compound & case & method & remark & solute segregation energy, referenced to a substitutional site in bulk Ir (negative values favour segregation) [eV] \\
\hline
fcc Ir symmetric tilt Σ5 (310)/[001] GB with Ag solute & substitutional at the most compressed Ir site, one solute per 0.94 nm² & r2SCAN meta-GGA & this method missed its lab check & 0.14 \\